Calculated properties

Task: estimate the r²SCAN result for an O atom (bonded to 3 Ga; 3.17 Å from the defect) at an O vacancy (charge +2; the missing O was bonded to 2 In and 1 Ga; nearest metals Ga at 1.9 Å, In at 2.4 Å, In at 2.6 Å, Ga at 3.5 Å and Ga at 3.5 Å) in melt-quenched amorphous InGaZnO4 (quench rate 270 K/ps) (remark: such values missed their lab check; a learned potential made the glass).
Answer: quadrupole coupling C_Q of ¹⁷O 6.95 MHz and field-gradient asymmetry η 0.35